With r²SCAN+rVV10, we obtain for the reaction [C5H7O2]* + HfI4 → I* + [C5H7O2]HfI3* at a full inhibitor layer of acetylacetone (enol) (bound by Hacac → C5H7O2* + ½ H2; 2.7 per nm²) on clean (110) surface of tungsten (1.48 nm² cell) a Bader charge of the reacting W atom at the transition state of 0.09 e, a Bader charge of the reacting O atom at the transition state of -1.27 e, a Bader charge of the reacting Hf atom at the transition state of 2.03 e and a Bader charge of the reacting I atom at the transition state of -0.47 e.